First-principles data

ordered Mo0.75W0.25S2 [Imm2, No. 44], chromium on the molybdenum site (site 2 of 2), 1 out of 6; PBE0; theoretical largest energy gap near the Fermi level 1.481 eV; theoretical electronic gap between occupied and empty levels 1.481 eV
Sr6Si4Sb7Se [P1], close pair; DFT (PBEsol); theoretical largest energy gap near the Fermi level 0.428 eV; theoretical electronic gap between occupied and empty levels 0.000 eV